* KNaTeS2 (Cmc21): r2SCAN+rVV10 elastic shear modulus 14 GPa, Young's modulus (Y) 36 GPa
* Li2BaTb3ScTe6 (#160): r²SCAN elastic shear modulus 23 GPa, Young's modulus (Y) 59 GPa
* Sc3Se4 (#65): r²SCAN elastic shear modulus 46 GPa, Young's modulus (Y) 111 GPa
* BaNi4O8 (#166): r2SCAN+U elastic shear modulus 46 GPa, Young's modulus (Y) 119 GPa
* Zn7NiO8 (#160): r2SCAN+U elastic shear modulus 31 GPa, Young's modulus (Y) 86 GPa
* Cs6MgTl6Ge6 (R-3): r²SCAN elastic shear modulus 4 GPa, Young's modulus (Y) 10 GPa
* IrBe2 (#63): r2SCAN+rVV10 elastic shear modulus 129 GPa, Young's modulus (Y) 324 GPa
* β-Si3N4: r²SCAN elastic shear modulus 131 GPa, Young's modulus (Y) 336 GPa [experimental value: shear modulus = 126 GPa (β, ceramic, isotropic polycrystal), Young's modulus = 310 GPa (ceramic, hot-pressed, >95% Si3N4)]
* PtVB5As2P4O26 (#3): r²SCAN elastic shear modulus 36 GPa, Young's modulus (Y) 89 GPa
* Ti6Nb2CN7 (#166): r²SCAN elastic shear modulus 194 GPa, Young's modulus (Y) 478 GPa
* LaMg2NbN4 (#152): r²SCAN elastic shear modulus 59 GPa, Young's modulus (Y) 149 GPa
* TiTe3 (#11): r2SCAN+rVV10 elastic shear modulus 16 GPa, Young's modulus (Y) 43 GPa
* Cu2CdGeSe3S (#8): r²SCAN elastic shear modulus 26 GPa, Young's modulus (Y) 69 GPa
* NbGaSi (#43): r²SCAN elastic shear modulus 108 GPa, Young's modulus (Y) 264 GPa
* TiO(SeO3) (C2/c): r2SCAN+D4 elastic shear modulus 42 GPa, Young's modulus (Y) 104 GPa
* Fe2GeS4 (#121): r²SCAN elastic shear modulus 23 GPa, Young's modulus (Y) 58 GPa
* NiGe(BO3)2 (#148): r2SCAN+U elastic shear modulus 111 GPa, Young's modulus (Y) 281 GPa
* Cu3Zn (Pm-3m): r²SCAN elastic shear modulus 50 GPa, Young's modulus (Y) 136 GPa
* Rh2O3(II)-type Fe2O3: r2SCAN+U elastic shear modulus 96 GPa, Young's modulus (Y) 250 GPa [experimental value: Fe2O3 (hematite, R-3c): shear modulus = 91 GPa (298 K, isotropic average), Young's modulus = 200 GPa (approximate)]
* ZnSeO4 (I-4): r2SCAN+rVV10 elastic shear modulus 6 GPa, Young's modulus (Y) 17 GPa
* Mg2VO4 (#141): r2SCAN+U elastic shear modulus 54 GPa, Young's modulus (Y) 146 GPa
* Ti4VC4N (#87): r²SCAN elastic shear modulus 200 GPa, Young's modulus (Y) 480 GPa
* Ca2MgMoO6 (#14): r2SCAN+U elastic shear modulus 85 GPa, Young's modulus (Y) 215 GPa
* Ca2NiO4 (#55): r²SCAN elastic shear modulus 73 GPa, Young's modulus (Y) 183 GPa